Calculated properties

Formula	Symmetry	Case	Method	Remark	Result
NiCo₂Ti₂Si₄	P3̄m1	-	r²SCAN	-	average DOS within approximately ±0.2 eV of the Fermi level 0.479 states/eV per atom
Ga2SnTe	I-42d	-	HSE06	-	calculated VBM–CBM gap 0.61 eV
AlCo₃Sc₂	P6₃/mmc	(101̄0) slab, 4.3 Å thin film	HSE06	-	average DOS within approximately ±0.2 eV of the Fermi level 0.396 states/eV per atom; spin polarization near the Fermi level 9.43 %; maximum local spin moment 1.906 μB
SnZnMg	Cmc2₁	lithium replacing zinc, 1 of 8 replaced	LDA	doubtful: it includes the strain energy of another functional's geometry	substitutional energy -0.49 eV
SnAg₃	I4/mmm	neutral tin vacancy, supercell of 32 atoms, under silver-rich conditions	MACE-MPA-0 (machine-learned potential)	-	defect formation energy 0.91 eV
Hf3TiS3Se5	Pm	sheet, 1 layer	r2SCAN+rVV10	-	ΔEf -1.53 eV/atom
Cr₁₆V₅Ti₃	P4̄3m	-	MACE-MPA-0 (machine-learned potential)	-	transverse acoustic velocity vT in polycrystalline form 3.197 km s⁻¹; Debye temperature from elastic constants 455.0 K
CaSn2Bi2	R-3m	-	PBEsol	-	average DOS within approximately ±0.2 eV of the Fermi level 0.098 states/eV per atom